First-principles data

optB88-vdW//rev-vdW-DF2 gives H2 on Ru(0001) in the presence of preadsorbed acac (1.9 ligands/nm²) (1.59 nm² cell, acac: acetylacetonate) (remark: the same calculation in rev-vdW-DF2 missed its lab check on clean surfaces; an adsorbed state may be short-lived; it may split as it lands; the clean surface's cell may differ in width) a weakening of adsorption relative to the clean surface (positive if weaker) of 0.04 eV. r2SCAN+rVV10//rev-vdW-DF2 predicts that CH2OH adsorbed on Mo(110) precovered with 2.3 (Cp) per nm² (1.75 nm² cell) (remark: the same calculation in rev-vdW-DF2 missed its lab check on clean surfaces; the clean surface's cell may differ in width) has a weakening of adsorption relative to the clean surface (positive if weaker) of 0.16 eV. RPBE//rev-vdW-DF2 gives O(ads) on Rh(111) with an existing CO coverage of 5.7 nm⁻² (A = 1.57 nm²) (remark: the same calculation in rev-vdW-DF2 missed its lab check on clean surfaces; the clean surface's cell may differ in width) a weakening of adsorption relative to the clean surface (positive if weaker) of 0.26 eV. rev-vdW-DF2 gives MoOCl4 adsorbed on Si-terminated tetragonal MoSi2(112) precovered with 7.3 H per nm² (1.24 nm² cell) (remark: this method missed its lab check on clean surfaces; the layer rearranges into a higher form than its reference, and a lower one may exist; the surface itself rearranges; it may split as it lands) a weakening of adsorption relative to the clean surface (positive if weaker) of 0.58 eV.